- Nb2CN (Fd-3m): GGA-PBE electronic DOS in a window of about ±0.4 eV centered on the Fermi energy 0.360 states/eV per atom
- TlTi5Se8 (C2/m): GFN1-xTB (tight binding) (remark: doubtful: it relaxed to a cell whose proportions differ from the given one's by over 8%) electronic DOS in a window of about ±0.4 eV centered on the Fermi energy 1.694 states/eV per atom
- Hf2NbCr2C5 (R3m), nonmagnetic calculation: r2SCAN meta-GGA electronic DOS in a window of about ±0.4 eV centered on the Fermi energy 0.519 states/eV per atom
- thiospinel CoNi2S4, biaxial ε_∥ = +2.4%, (001) plane: GGA-PBE electronic DOS in a window of about ±0.4 eV centered on the Fermi energy 0.558 states/eV per atom
- WSTe (Pm), uniaxial strain ε = -1% along [010]: PBE+D3(BJ) electronic DOS in a window of about ±0.4 eV centered on the Fermi energy 0.306 states/eV per atom, strain energy per atom 0.990 meV per atom, uniaxial stress (+ tensile, − compressive) -1.377 GPa
- SrAl3Ga (F222): PBE+D3(BJ) electronic DOS in a window of about ±0.4 eV centered on the Fermi energy 0.251 states/eV per atom
- Ca3Ga8 (Immm), +2% biaxial strain in the (001) plane: DFT-LDA electronic DOS in a window of about ±0.4 eV centered on the Fermi energy 0.368 states/eV per atom
- MgRuO3 (C2/c): GGA-PBEsol electronic DOS in a window of about ±0.4 eV centered on the Fermi energy 0.465 states/eV per atom, spin polarisation in the vicinity of the Fermi level -46.71 %, maximum local spin moment 1.220 μ_B
- Zr5SnN6 (C2/m), using the Ti5SnN6 cell parameters: GGA-PBEsol electronic DOS in a window of about ±0.4 eV centered on the Fermi energy 0.255 states/eV per atom
- Ti8Al4CN3 (P-3m1), biaxial ε_∥ = -2%, (0001) plane: GGA-PBEsol electronic DOS in a window of about ±0.4 eV centered on the Fermi energy 0.434 states/eV per atom, strain energy per atom 11.45 meV per atom, mean in-plane stress σ_∥ (positive = tensile) -7.376 GPa
- MnFeNi6 (P4/mmm), biaxial ε_∥ = -1.5%, (110) plane: GGA-PBEsol electronic DOS in a window of about ±0.4 eV centered on the Fermi energy 0.905 states/eV per atom, spin polarisation in the vicinity of the Fermi level -17.19 %, maximum local spin moment 3.118 μ_B, strain energy per atom 6.876 meV per atom, mean in-plane stress σ_∥ (positive = tensile) -6.639 GPa
- WMo2VS8 (Pmm2), biaxial ε_∥ = -2.25%, (100) plane: PBE+D3(BJ) electronic DOS in a window of about ±0.4 eV centered on the Fermi energy 0.243 states/eV per atom, strain energy per atom 9.342 meV per atom, mean in-plane stress σ_∥ (positive = tensile) -3.857 GPa
- WSnS4 (Pmn21): rev-vdW-DF2 electronic DOS in a window of about ±0.4 eV centered on the Fermi energy 0.330 states/eV per atom
- ZrTaC2 (Pmm2), (001) plane strained biaxially by -2.25%, remaining dimensions unchanged: LAK electronic DOS in a window of about ±0.4 eV centered on the Fermi energy 0.239 states/eV per atom
- RuTa2NbO8 (Cmmm), using the RuIr2NbO8 cell parameters: r2SCAN meta-GGA electronic DOS in a window of about ±0.4 eV centered on the Fermi energy 0.286 states/eV per atom
- LiW6Se8 (R-3): GGA-PBEsol electronic DOS in a window of about ±0.4 eV centered on the Fermi energy 0.524 states/eV per atom
- NbMo (Pm-3m): rev-vdW-DF2 electronic DOS in a window of about ±0.4 eV centered on the Fermi energy 0.649 states/eV per atom
- TiTaSi4 (P21/m): LAK electronic DOS in a window of about ±0.4 eV centered on the Fermi energy 0.359 states/eV per atom
- Co3NiSi8 (Pm-3m), biaxial ε_∥ = -4.5%, (110) plane: r2SCAN+rVV10 electronic DOS in a window of about ±0.4 eV centered on the Fermi energy 0.245 states/eV per atom, strain energy per atom 65.25 meV per atom, mean in-plane stress σ_∥ (positive = tensile) -20.66 GPa
- Hf2W2AlC3 (P-3m1), biaxial ε_∥ = -3%, (0001) plane: GGA-PBE electronic DOS in a window of about ±0.4 eV centered on the Fermi energy 0.379 states/eV per atom, strain energy per atom 35.31 meV per atom, mean in-plane stress σ_∥ (positive = tensile) -14.32 GPa
- Sn3ReS8 (P-6m2): r2SCAN meta-GGA electronic DOS in a window of about ±0.4 eV centered on the Fermi energy 0.158 states/eV per atom
- PdNiAg2 (Pmmm), alternating spin-up and spin-down (100) planes: GGA-PBE (remark: doubtful) electronic DOS in a window of about ±0.4 eV centered on the Fermi energy 0.992 states/eV per atom
- Al3B5N8 (P3m1): vdW-DF electronic DOS in a window of about ±0.4 eV centered on the Fermi energy 0.175 states/eV per atom
- Ta5W2C7 (R-3m), -1% uniaxial strain along [1-100]: GGA-PBE electronic DOS in a window of about ±0.4 eV centered on the Fermi energy 0.365 states/eV per atom, strain energy per atom 1.515 meV per atom, uniaxial stress (+ tensile, − compressive) -4.469 GPa
- Ti6AlSiC4 (P-6m2): GGA-PBEsol electronic DOS in a window of about ±0.4 eV centered on the Fermi energy 0.310 states/eV per atom
- WTaS4 (P2/m): DFT-LDA electronic DOS in a window of about ±0.4 eV centered on the Fermi energy 0.438 states/eV per atom
- PbGe2 (P-6m2), using the SnGe2 cell parameters: RPBE electronic DOS in a window of about ±0.4 eV centered on the Fermi energy 0.167 states/eV per atom
- ReMoO6 (P4212): WC electronic DOS in a window of about ±0.4 eV centered on the Fermi energy 0.164 states/eV per atom
- TaSi2C3 (P3m1): GGA-PBEsol electronic DOS in a window of about ±0.4 eV centered on the Fermi energy 0.212 states/eV per atom
- W3SnSSe7 (P3m1), biaxial ε_∥ = -1.6%, (0001) plane: DFT-LDA electronic DOS in a window of about ±0.4 eV centered on the Fermi energy 0.174 states/eV per atom
- Ge8Si7C (Cm), under uniaxial strain of -2.4% in the [001] direction, other dimensions fixed: PBE+D3 electronic DOS in a window of about ±0.4 eV centered on the Fermi energy 0.081 states/eV per atom
- ZrRuCo5Ge6 (Cmm2): GGA-PBE electronic DOS in a window of about ±0.4 eV centered on the Fermi energy 0.751 states/eV per atom